Calculated properties

SiO2 [C2/m] by r2SCAN => bulk modulus 38 GPa; vs observed: SiO2 (amorphous, fused silica): bulk modulus 37 GPa (approximate value)
RaPbF6(11-20) surface [No. 148] by r2SCAN => IP 9.57 eV
Na2NbN2 [No. 166] by r2SCAN+rVV10 => magnetic moment 0.00 Bohr magnetons per atom
Na4GaAlTa2O10 [No. 26], gap: HSE06, wavelength: 1550, thickness: 500 by r2SCAN with independent particles and HSE06's gap, where absorption reaches 1 per μm (remark: 0.57 eV above the gap) => photon energy at which the absorption coefficient reaches 1 μm⁻¹ 4.59 eV
Ca2MgTe3(11-20) surface [No. 166] by r2SCAN+rVV10 => surface energy per unit area 0.68 J/m^2
Hg3ZnS4(001) surface [No. 121] by r2SCAN => surface energy per unit area 0.24 J/m^2
Fe7Ga4Al20(210) surface [No. 200], no spin by r2SCAN (remark: may be polar) => surface energy per unit area 1.66 J/m^2
ScZrSb2 [No. 51], spin-orbit: if heavy by the Boltzmann equation for a metal (r2SCAN, scaled by Ziman's formula, with PBEsol's spin-orbit correction) => phonon contribution to the resistivity at 77 K from Ziman's formula with the r2SCAN functional and any spin-orbit coupling (SOC) correction 4.56 μΩ-cm